Calculated properties

We ran DFT-r2SCAN on Sc<sub>5</sub>SbSe<sub>4</sub> in Immm and found that its density of states at the Fermi level with spin-orbit coupling is 0.57 per eV per atom.